Computed values

KSr7V4O16TeBr [P1, no. 1] was studied in DFT (r2SCAN), where its total magnetic moment per atom equals 0.0 μ_B/atom.
Within DFT (r2SCAN), the (211) surface of B2 YIr [Pm-3m] is found to have an E_vac − EF of 3.2 eV.
Within r2SCAN+rVV10, GaAl2Sb3 [Cc] is found to have a formation energy per atom of -0.2 eV/atom.
Within DFT (r2SCAN), Tl4P2O7 (thallous pyrophosphate) [C2/c, no. 15] (spin-restricted) is found to have a formation energy per atom of -1.8 eV/atom.
Within DFT (r2SCAN), Cr2Zr2SiO12 [C2/c] is found to have a G of 23 GPa and an E of 59 GPa.
Lu2TiTa2Si4 [P21] was studied in DFT (r2SCAN), where its cell volume per atom equals 17 Å^3/atom.
Within DFT (r2SCAN), the V_O^0 defect in CaPtSiO5 [P-1, no. 2] is found to have a change in total supercell magnetisation on introducing a vacancy of 0.00 μ_B.
Within hybrid DFT (HSE06), BiSiBO5 [P31, no. 144] is found to have a theoretical band gap of 5.2 eV.